Computed values

1. HfSn2S6 (C2/m): rev-vdW-DF2 atomic volume 22.9 Å³/atom